Simulation summary

Zn8N4HF3 in C222 by DFT-HSE06 (remark: doubtful: the cell and its end members may not have kept one structure) → Zn₂NF–Zn₂NH mixing energy (I41/amd endmembers as reference) -3.992 meV per atom
Mn₃Fe₈Si₅ in Pm-3m, cubic, neutral V(Si) defect (site 3 of 3), 32-atom cell, from the pure elements by DFT-r2SCAN (remark: doubtful) → defect formation enthalpy ΔH_f 3.49 eV
Nb₃Mo₃AgAl in R3, rhombohedral, neutral Ag(Mo) defect, 32-atom cell, from the pure elements by SevenNet-0 (machine-learned potential) → defect formation enthalpy ΔH_f 1.18 eV
Mg₂RhAl₃ in R-3m, rhombohedral by HISS → C33 239.7 GPa, C44 75.27 GPa, ν_VRH 0.229
Ta₂Te₃, neutral V(Ta) defect (11-fold site) in a sheet, 30-atom cell, Ta-rich by DFT-r2SCAN → defect formation enthalpy ΔH_f 1.36 eV
Hf₃Zn₂ in P4/mmm, tetragonal, (101)-oriented surface, 6.3 Å film by DFT-r2SCAN → theoretical E_g 0.00 eV
ordered Hg₀.₅Zn₀.₅Te in P1, triclinic, neutral V(Te) defect (site 2 of 6), 24-atom cell by DFT-HSE06 → average outward displacement of the defect's nearest neighbors -0.282 Å, maximum host-atom displacement 2.344 Å
Y6N5F in C2/m, (010) surface, 5.2 Å film by DFT-r2SCAN → average DOS within approximately ±0.2 eV of the Fermi level 0.679 states/eV per atom
ordered Zr₀.₇₅Ti₀.₂₅S₂ in R-3m, rhombohedral, 2D sheet, 1 layer by r2SCAN+rVV10 → ionization potential (IP) 6.64 eV
NiTeO₄ in P2₁/c, monoclinic, F(O) defect (next to 2 Ni and 1 Te), 1 in 24 by DFT-r2SCAN → net spin magnetization integrated over the cell 0.979 μ_B, largest local spin magnetic moment μ_spin 1.696 μ_B
BaLaFeO₄ in I4mm, tetragonal, (100)-oriented surface, 3.8 Å film by HISS (remark: doubtful: this k-mesh is coarse for a metal) → electron affinity (EA) 1.47 eV
Zr3GeO8 in I-42m, Li substituting for Zr (8-fold site), 1 in 6 by sX-LDA → theoretical maximum bandgap in the neighbourhood of the Fermi energy 2.704 eV, theoretical ε(lowest unoccupied) − ε(highest occupied) 0.112 eV, net spin magnetization integrated over the cell 3 μ_B, largest local spin magnetic moment μ_spin 0.758 μ_B
Li₃Hg₂In₃S₈ in P-4, tetragonal by DFT-HSE06 → C44 27.63 GPa, ν_VRH 0.320, polycrystalline longitudinal sound velocity 3.889 km/s, S-wave velocity of the polycrystalline material 2.003 km/s, elastic-constant Debye temperature T_D 232.8 K
ZrNbMoN₃ in P-3m1, trigonal, Ti(Mo) defect, 1 in 8 by DFT-PBEsol → substitutional energy -3.50 eV
Hf₃N in P6₃22, hexagonal, Sn(Hf) defect, 1 in 18 by mBEEF → average DOS within approximately ±0.4 eV of the Fermi level 0.510 states/eV per atom
Co₃Cu₂Al₈ in Cmmm, orthorhombic, Rh(Co) defect (8-fold site), 1 in 6 by HISS → average DOS within approximately ±0.4 eV of the Fermi level 0.219 states/eV per atom